Formula  Symmetry  Method  Result
Ba2CuOsO6  I4/mmm  r2SCAN  ΔE$_f$ -2.0 eV/atom
Suzuki-type Li$_6$CoCl$_8$  -  r2SCAN  ρ 2.39 g/cm^3; energy relative to the most stable decomposition products 1 meV/atom; atomization energy per atom 3.50 eV/atom